Within RPBE on r2SCAN geometries, silver diffusing by the vacancy mechanism in Cu (space group No. 225) (substitutional on the Cu site, paired with V_Cu) (remark: the same calculation in r2SCAN missed its lab check on differences between solutes) is found to have an activation energy of diffusion with equilibrium vacancies of 1.51 eV and an activation energy of diffusion at a fixed vacancy concentration of 0.54 eV.

Within r2SCAN, the (F_C–Ga_Si) defect complex in 4H-SiC (4H structure, charge state +2, defect point group C1) is found to have a bond length F-Si (the shortest at the defect) of 1.860 Å and a net spin moment of 0 μB.

An O atom (bonded to 3 Ga at 1.84 to 2.07 Å) in amorphous GaZnO_x (Ga/Zn = 5/1) (defect-free quenched configuration #2) was studied in LAK on r2SCAN geometries (remark: such values missed their lab check; a learned potential made the glass), where its quadrupole coupling C_Q of ¹⁷O equals 5.14 MHz.

The (P_Si–S_O) defect complex in low quartz (SiO2) (charge +1, atom: O with 1 P at 1.53 Å and 1 Si at 1.69 Å, 1.5 Å from the defect) was studied in r2SCAN, where its Bader charge of O (ground state) equals -1.57 e and its change in the Bader charge of O (from the perfect crystal) equals 0.05 e.

Within r2SCAN+rVV10//rev-vdW-DF2, the bond-breaking step MoO2Cl2* → MoOCl2* + O* on hydrogen-precovered molybdenum (110), 5.3 H nm⁻² (1.12 nm² surface supercell) (remark: the same calculation in rev-vdW-DF2 missed its lab check on clean surfaces' barriers) is found to have an energy of the transition state relative to the gas-phase reactant of -5.13 eV and an energy of the transition state less that on the clean surface, both relative to the gas of 0.08 eV.

Within PBE0-D3(BJ)//ωB97X-D3(BJ), the gas-phase dissociative electron attachment e⁻ + BEtCl2 → BEtCl + Cl⁻ (remark: not checked against measurements) is found to have a thermochemical threshold energy at 0 K of 1.63 eV.

the first transition state in the aqueous cleavage of the Si-N bond of Si(OH)3-N(SiH3)2 (a cluster model of silicon nitride) by HF (3 further explicit waters, etchant at 1 mol/L, associative path; at this point: Si-F forms and 2 H transfers) was studied in ωB97M-V/SMD//B3LYP-D4, where its Si-N Wiberg bond order (bond to the leaving group) equals 0.71, its intrinsic atomic orbital charge on the central Si equals 1.86 e, its intrinsic atomic orbital charge on the leaving N equals -1.33 e and its Si-F Wiberg bond order (forming bond) equals 0.26.

the P21/c monoclinic phase of ZrO2 with Y dopants on 3.12% of cation sites and Ta co-dopants on 3.12% (unstressed, disorder represented by a single Zr30YTaO64 quasirandom cell) was studied in r2SCAN+rVV10 (remark: not checked against measurements), where its mean optical permittivity equals 4.89.

an Rh-atom interstitial in amorphous SiCN:H film material with hydrogen concentration of 39 at.% (electron chemical potential at midgap) was studied in PBEsol on r2SCAN geometries (remark: not checked against measurements; the glass is a bond-switching model; no lower charge was tried), where its most stable charge state equals -1 e.

the gas-phase reaction Si(NH2)2(NMe2)2 → Si(NH2)2(NMe2) + NMe2 was studied in PBE0-D3(BJ), where its Si-N distance to the leaving ligand in the reactant equals 1.721 Å, its total Wiberg-Mayer bond order to the leaving ligand equals 0.81, its relaxed force constant of the bond that breaks equals 408 N/m, its Bader charge on the leaving ligand in the reactant equals -0.79 e and its electronic dissociation energy to unrelaxed fragments equals 413 kJ/mol.

Within r2SCAN+rVV10 with PBEsol's Born charges and ε∞, perovskite SrTiO3 with 1 Hf for Ti in 4 formula units ((001) film clamped to the lattice of SrRuO3, space group P4, pseudocubic axes a ≤ b, single domain at 0 K and fixed strain) (remark: this method missed its lab check; functionals give different space groups; for one orientation of the dopants; the cell is polar, so this may be a frozen ferroelectric's response; r2SCAN+rVV10 missed a lab check of how strain shifts anatase's soft mode; omits the quantum motion that keeps real SrTiO3 non-polar) is found to have a polarization induced by 1 MV/cm (normal to the film, in the softer sense) of 4.12 μC/cm² and an energy density stored at 1 MV/cm (normal to the film, in the softer sense) of 2.17 J/cm³.

Te on Si's site in diamond cubic Si (space group Fd-3m) (charge +1, 1 unpaired electron) was studied in HSE06 (remark: from a small supercell, whose images affect the defect strongly), where its distance from Te to Si (the 3 nearest Si) equals 2.63 Å, its stretching force constant between Te and Si (the 3 nearest Si) equals 3.8 eV/Å², its distance from Te to Si (the 4th nearest Si) equals 2.63 Å and its stretching force constant between Te and Si (the 4th nearest Si) equals 5.0 eV/Å².